First-principles data

At the DFT-PBE level, trigonal KSb(BF4)F3 in P3 shows a density of 2.44 g/cm³, an energy above competing phases of 34 meV/atom and a cohesive energy of 4.50 eV/atom.
According to DFT-r2SCAN, Ruddlesden-Popper Ba2PbO4 in I4/mmm has a density of 7.29 g/cm³, an energy above competing phases of -23 meV/atom and a cohesive energy of 4.82 eV/atom. Experimentally, it has a density of 7.34 g/cm³ (tetragonal).
According to DFT-r2SCAN, tetragonal tantalum iron germanide TaFeGe in P4/nmm has a density of 11.65 g/cm³, a cohesive energy of 5.77 eV/atom and a states at Fermi level of 0.40 per eV per atom.
According to DFT-r2SCAN, tetragonal barium lanthanum fluoride BaLaF5 in P4/mmm has a density of 5.66 g/cm³, an energy above competing phases of 29 meV/atom and a cohesive energy of 5.83 eV/atom.
According to DFT-r2SCAN, monoclinic sodium nickel oxide NaNi2O4 in P2/m has a density of 4.47 g/cm³, an energy above competing phases of 19 meV/atom and a cohesive energy of 4.36 eV/atom.
According to DFT-r2SCAN, NaBaFe2O6 in Fm-3m has a density of 5.42 g/cm³, an energy above competing phases of 136 meV/atom, a cohesive energy of 4.69 eV/atom and a states at Fermi level of 0.31 per eV per atom.
At the r2SCAN+rVV10 level, orthorhombic YMn2PO in Cmcm shows a density of 5.40 g/cm³, a cohesive energy of 5.26 eV/atom and a states at Fermi level of 0.258 per eV per atom.
At the r2SCAN+rVV10 level, tetragonal Cs2PdI5Br in I4mm shows a density of 5.16 g/cm³, an energy above competing phases of 6 meV/atom and a cohesive energy of 2.62 eV/atom.
At the r2SCAN+D4 level, monoclinic OH2ICl in Cm shows a density of 2.90 g/cm³.
According to r2SCAN+rVV10, monoclinic W7Co4B7Te2 in Cm has a density of 12.50 g/cm³, an energy above competing phases of 106 meV/atom, a cohesive energy of 6.69 eV/atom and a states at Fermi level of 0.45 per eV per atom.
At the DFT-r2SCAN level, cubic intermetallic Fe4OsRh3 in Im-3m shows a density of 11.15 g/cm³, a cohesive energy of 5.49 eV/atom and a states at Fermi level of 0.522 per eV per atom.
At the DFT-PBE level, rhombohedral CsSbF6 in R-3 shows a density of 3.71 g/cm³, an energy above competing phases of -124 meV/atom and a cohesive energy of 3.86 eV/atom.
According to DFT-r2SCAN, ReCoSi in Cmcm has a density of 13.06 g/cm³, an energy above competing phases of 42 meV/atom, a cohesive energy of 5.92 eV/atom and a states at Fermi level of 0.62 per eV per atom.
At the DFT-r2SCAN level, trigonal LuAsOBr in P-3m1 shows a density of 6.33 g/cm³, an energy above competing phases of 9 meV/atom and a cohesive energy of 5.20 eV/atom.
At the DFT-PBE level, orthorhombic thorium beryllium carbide ThBe2C2 in Fddd shows a density of 8.56 g/cm³, a cohesive energy of 6.02 eV/atom and a states at Fermi level of 0.13 per eV per atom.
According to r2SCAN+U, monoclinic potassium silver vanadium oxide KAgV2O6 in C2/c has a density of 3.51 g/cm³ and an energy above competing phases of 32 meV/atom.
At the r2SCAN+U level, triclinic rubidium iron oxide Rb13Fe4O17 in P1 shows a density of 3.83 g/cm³ and an energy above competing phases of 31 meV/atom.
At the r2SCAN+U level, cotunnite-type TiO2 in Pnma (no spin) shows a density of 5.04 g/cm³. In experiments on TiO2 (phase not stated), the density is 4.2 g/cm³ (300 K).
According to DFT-r2SCAN, rhombohedral cesium thorium molybdenum oxide Cs2ThMo3O12 in R3 has a density of 4.79 g/cm³, an energy above competing phases of 75 meV/atom and a cohesive energy of 5.73 eV/atom. Experiment gives Cs2ThMo3O12 (Pnnm) a density of 4.727 g/cm³ (single crystal, X-ray density, X-ray structure determination).
According to r2SCAN+rVV10, CsNaS in P4/nmm has a density of 3.53 g/cm³, an energy above competing phases of -48 meV/atom and a cohesive energy of 2.99 eV/atom.
According to DFT-r2SCAN, cubic intermetallic NbReGa8 in Pm-3m has a density of 6.87 g/cm³, an energy above competing phases of 36 meV/atom, a cohesive energy of 3.84 eV/atom and a states at Fermi level of 0.10 per eV per atom.
According to r2SCAN+U, triclinic manganese rhodium titanium oxide Mn2RhTiO6 in P1 has a density of 5.53 g/cm³.
At the r2SCAN+rVV10 level, ZnCN2 in I-42d shows a density of 3.42 g/cm³, an energy above competing phases of -121 meV/atom and a cohesive energy of 4.91 eV/atom.
At the r2SCAN+U level, monoclinic chromium vanadium oxide Cr2VO5 in Cc shows a density of 4.87 g/cm³.
According to r2SCAN+rVV10, NaLuSe2 in P-3m1 has a density of 6.04 g/cm³, an energy above competing phases of 34 meV/atom and a cohesive energy of 4.68 eV/atom.
According to DFT-r2SCAN, tetragonal cesium sodium copper hydride Cs2NaCuH6 in I4/mmm has a density of 3.11 g/cm³, an energy above competing phases of 100 meV/atom and a cohesive energy of 2.12 eV/atom.
According to r2SCAN+rVV10, tetragonal AgSO4 in I-4 has a density of 4.39 g/cm³, an energy above competing phases of 22 meV/atom and a cohesive energy of 3.97 eV/atom.
According to DFT-PBE, LuCu5S4 in P21/m has a density of 5.93 g/cm³, an energy above competing phases of 50 meV/atom and a cohesive energy of 3.98 eV/atom. Experiment gives LuCu5S4 (hexagonal Cu5RTe4 type) a density of 5.6 g/cm³ (X-ray density).
According to r2SCAN+rVV10, trigonal Zr2NCl2 in P-3m1 has a density of 4.97 g/cm³, an energy above competing phases of -3 meV/atom, a cohesive energy of 5.91 eV/atom and a states at Fermi level of 0.21 per eV per atom.
At the DFT-PBE level, tetragonal dysprosium silver antimonide DyAgSb2 in P4/nmm shows a density of 8.68 g/cm³, an energy above competing phases of -45 meV/atom and a states at Fermi level of 0.34 per eV per atom.
According to DFT-r2SCAN, triclinic strontium lanthanum osmium oxide Sr2LaOsO6 in P-1 has a density of 6.79 g/cm³, an energy above competing phases of 7 meV/atom and a cohesive energy of 5.92 eV/atom.
According to r2SCAN+rVV10, cubic potassium thallium nickel chloride KTlNi2Cl6 in Fm-3m has a density of 4.38 g/cm³, an energy above competing phases of 33 meV/atom and a cohesive energy of 3.46 eV/atom.